DFT (PBE) gives Ga3Al3P5As (Pmm2) (remark: doubtful: the result may have an error that comes from the set-up or the analysis) an average electron effective mass of 0.19 mₑ.